| formula | symmetry | functional | remark | excess enthalpy over a mechanical mixture of P4/mmm RhAu2Zn3 and P4/mmm RhCd2Zn3 [meV/atom] |
|---|---|---|---|---|
| Rh2Cd3AuZn6 | I4mm | PET-OMat-S (machine-learned potential) | doubtful: the cell and its end members may not have kept one structure | -7.132 |